According to HSE06, Ru_Ga in gallium(III) nitride (in the q = +1 charge state) (remark: from a small supercell, whose images affect the defect strongly) has a d(Ru–N) for the 3 closest N atoms of 1.94 Å, a force constant k of the Ru–N stretch (3 nearest N atoms) of 11.5 eV/Å², a separation between ruthenium and its 4th closest neighboring nitrogen atom of 1.99 Å and a spring constant along the line from ruthenium to the 4th closest nitrogen atom of 10.2 eV/Å².